Simulation summary

crystal  space group  case  method  remark  result
hexagonal wurtzite AlN with 4.17% anion-site P doping  -  Al48P2N46 periodic cell, no epitaxial constraint, relaxed lattice  r2SCAN+rVV10  -  density ρ 3.241 g/cm3; effective polar phonon frequency for E ⊥ c 661 1/cm; effective polar phonon frequency for E ∥ c 592 1/cm
wurtzite Al0.67Sc0.33N with In on 12.5% of the cation sites  -  stress-free, one quasi-random Al26Sc16In6N48 cell  r2SCAN+rVV10  -  density ρ 3.980 g/cm3; effective polar phonon frequency for E ⊥ c 584 1/cm; effective polar phonon frequency for E ∥ c 477 1/cm
monoclinic P21/c ZrO2 with 6.25% Ge substitution on the cation sublattice and 3.12% uncompensated vacancies on the O sublattice  -  fully relaxed, single Zr30Ge2O62 SQS  r2SCAN+rVV10  -  density ρ 5.714 g/cm3; effective polar optical phonon frequency 342 1/cm
Ge-substituted wurtzite Al0.67Sc0.33N (cation-site fraction 6.25%) with compensating cation vacancies (cation-site fraction 2.08%)  -  fully relaxed, single Al28Sc16Ge3N48 SQS  r2SCAN+rVV10  -  density ρ 3.537 g/cm3; effective polar phonon frequency for E ⊥ c 599 1/cm; effective polar phonon frequency for E ∥ c 475 1/cm
solid C3H9Cl3N2Si (SMILES CN(C)N(C)[Si](Cl)(Cl)Cl)  -  4 formula units per primitive cell of the P21/c molecular crystal  rev-vdW-DF2  -  density ρ 1.574 g/cm3; lattice constant along the unique axis 11.453 Å; lowest optical phonon frequency at Γ 19 1/cm
monoclinic ZrO2, space group P21/c, with Ge substituted on 9.38% of the cation sublattice  -  fully relaxed, single Zr29Ge3O64 SQS  r2SCAN+rVV10  the monoclinic phase is strongly distorted  density ρ 5.801 g/cm3; effective polar optical phonon frequency 342 1/cm
solid Co(acac)3  -  molecular crystal, space group P21/c, 4 formula units per primitive cell  rev-vdW-DF2  -  density ρ 1.515 g/cm3; lattice constant along the unique axis 7.349 Å; lowest optical phonon frequency at Γ 10 1/cm
wurtzite AlN with In on 16.7% of the cation sites  -  (0001) film at -3% biaxial strain, one quasi-random Al40In8N48 cell  r2SCAN+rVV10  -  density ρ 4.344 g/cm3; effective polar phonon frequency for E ⊥ c 674 1/cm; effective polar phonon frequency for E ∥ c 625 1/cm
monoclinic HfO2 (P21/c) missing 3.12% of its O atoms, with the resulting vacancies uncompensated  -  coherent with the polar phase's (111) plane at -2% biaxial strain, in its own energetically preferred orientation, Hf32O62 simulation cell  r2SCAN+rVV10  the monoclinic phase is strongly distorted  density ρ 10.234 g/cm3; effective polar optical phonon frequency 310 1/cm
Al-doped polar orthorhombic HfO2 (Pca2₁) with Al on 18.8% of cation sites and charge-compensating vacancies on 4.69% of O sites  -  fully relaxed, single Hf26Al6O61 SQS  r2SCAN+rVV10  the polar phase is strongly distorted  density ρ 9.278 g/cm3; effective polar optical phonon frequency 265 1/cm
solid Pt(C8H5F3NO)2 (C8H5F3NO has SMILES [O-]C(=Cc1ccccn1)C(F)(F)F)  -  2 formula units per primitive cell of the P-1 molecular crystal  rev-vdW-DF2  -  density ρ 2.407 g/cm3
amorphous Cu50Zr50 (a-Cu50Zr50)  -  ISPIN = 1  r²SCAN  not checked against measurements; a learned potential made the glass  density (ρ) 7.39 g/cm3; density of states at the Fermi level 0.82 states/(eV atom)
Ta  Im-3m  randomly placed Si atoms on Ta sites, 3.0 per 100 lattice sites  PBEsol  -  density ρ 16.8 g/cm3; relative volume difference from the pristine crystal with the same number of sites (uncertain by 0.5 percentage points or more) -0.7 %
Pca21-phase ZrO2 with germanium on 6.25% of its cation sites and charge-uncompensated vacancies on 1.56% of its O sites  -  fully relaxed, single Zr30Ge2O63 SQS  r2SCAN+rVV10  -  density ρ 5.948 g/cm3; effective polar optical phonon frequency 294 1/cm
polar orthorhombic (Pca2_1) ZrO2, Ca on 3.12% of cation sites, compensating O vacancies on 1.56% of O sites, uncompensated O vacancies on 3.12% of O sites  -  fully relaxed, single Zr31CaO61 SQS  r2SCAN+rVV10  -  density ρ 5.875 g/cm3; effective polar optical phonon frequency 300 1/cm
solid ZnCl2  -  framework structure, space group P21/c, 12 formula units per primitive cell  rev-vdW-DF2  -  density ρ 3.079 g/cm3; lattice constant along the unique axis 11.157 Å; lowest optical phonon frequency at Γ 33 1/cm